Computed values

Formula & Symmetry & Method & Result \\
\hline
Ga$_{2}$Pt$_{2}$PdY & P-3m1 & r2SCAN & unscreened free-carrier plasma energy ħω_p 5.87 eV; lowest principal unscreened plasma frequency 4.33 eV; lowest plasmon energy ħω_pl 13.81 eV; plasmonic quality factor −ε$_{1}$/ε$_{2}$ at 633 nm 0.45; solar absorptance of an opaque sample 34 %; T$_{lum}$ (film thickness 10 nm) 32 % \\
Sc3HfPt4 & Pmmm & r2SCAN & unscreened free-carrier plasma energy ħω_p 5.81 eV; lowest principal unscreened plasma frequency 5.01 eV; lowest plasmon energy ħω_pl 2.60 eV; extent of the optically clear region above the plasmon energy 0.00 eV; plasmonic quality factor −ε$_{1}$/ε$_{2}$ at 633 nm 0.89; solar absorptance of an opaque sample 35 % \\
La3Pd12Ga & P4/mmm & r2SCAN & unscreened free-carrier plasma energy ħω_p 3.19 eV; lowest principal unscreened plasma frequency 2.50 eV; lowest plasmon energy ħω_pl 10.05 eV; solar absorptance of an opaque sample 51 %; T$_{lum}$ (film thickness 10 nm) 20 %; spectral width of the hyperbolic regime 0.00 eV \\
LaInGe2 & P4/mmm & r2SCAN & unscreened free-carrier plasma energy ħω_p 7.17 eV; lowest principal unscreened plasma frequency 6.77 eV; lowest plasmon energy ħω_pl 13.95 eV; plasmonic quality factor −ε$_{1}$/ε$_{2}$ at 633 nm 0.98; solar absorptance of an opaque sample 25 %; T$_{lum}$ (film thickness 10 nm) 24 % \\
Ca2Ag2Au3 & C2/m & r2SCAN & unscreened free-carrier plasma energy ħω_p 5.05 eV; lowest principal unscreened plasma frequency 4.13 eV; lowest plasmon energy ħω_pl 7.72 eV; plasmonic quality factor −ε$_{1}$/ε$_{2}$ at 633 nm 1.1; solar absorptance of an opaque sample 31 %; T$_{lum}$ (film thickness 10 nm) 40 % \\
SnV$_{2}$Ta & P4/mmm & r2SCAN & unscreened free-carrier plasma energy ħω_p 3.12 eV; lowest principal unscreened plasma frequency 3.01 eV; lowest plasmon energy ħω_pl 18.65 eV; solar absorptance of an opaque sample 45 %; T$_{lum}$ (film thickness 10 nm) 17 %; spectral width of the hyperbolic regime 0.00 eV \\
Al$_{9}$Mg$_{2}$Sr$_{3}$ & Immm & r2SCAN & unscreened free-carrier plasma energy ħω_p 3.75 eV; lowest principal unscreened plasma frequency 3.15 eV; lowest plasmon energy ħω_pl 12.52 eV; plasmonic quality factor −ε$_{1}$/ε$_{2}$ at 633 nm 0.04; solar absorptance of an opaque sample 38 %; T$_{lum}$ (film thickness 10 nm) 14 % \\
Ru2GaAl & P4/mmm & r2SCAN & unscreened free-carrier plasma energy ħω_p 7.28 eV; lowest principal unscreened plasma frequency 7.15 eV; lowest plasmon energy ħω_pl 2.08 eV; extent of the optically clear region above the plasmon energy 0.00 eV; plasmonic quality factor −ε$_{1}$/ε$_{2}$ at 633 nm 0.70; solar absorptance of an opaque sample 33 % \\
CoY$_{3}$C$_{4}$ & P-1 & r2SCAN & unscreened free-carrier plasma energy ħω_p 2.89 eV; lowest principal unscreened plasma frequency 2.06 eV; lowest plasmon energy ħω_pl 14.16 eV; plasmonic quality factor −ε$_{1}$/ε$_{2}$ at 633 nm 0.18; solar absorptance of an opaque sample 50 %; T$_{lum}$ (film thickness 10 nm) 36 % \\
GaPtScSi & Amm2 & r2SCAN & unscreened free-carrier plasma energy ħω_p 3.59 eV; lowest principal unscreened plasma frequency 3.28 eV; lowest plasmon energy ħω_pl 17.15 eV; solar absorptance of an opaque sample 46 %; T$_{lum}$ (film thickness 10 nm) 20 %; spectral width of the hyperbolic regime 0.00 eV \\
CuNi$_{2}$Co & P4/mmm & r2SCAN & unscreened free-carrier plasma energy ħω_p 6.72 eV; lowest principal unscreened plasma frequency 6.60 eV; lowest plasmon energy ħω_pl 11.33 eV; plasmonic quality factor −ε$_{1}$/ε$_{2}$ at 633 nm 0.82; solar absorptance of an opaque sample 28 %; T$_{lum}$ (film thickness 10 nm) 24 % \\
SnCu$_{2}$Pt$_{5}$ & Pbam & r2SCAN & unscreened free-carrier plasma energy ħω_p 4.02 eV; lowest principal unscreened plasma frequency 3.60 eV; lowest plasmon energy ħω_pl 20.29 eV; plasmonic quality factor −ε$_{1}$/ε$_{2}$ at 633 nm 0.59; solar absorptance of an opaque sample 32 %; T$_{lum}$ (film thickness 10 nm) 23 % \\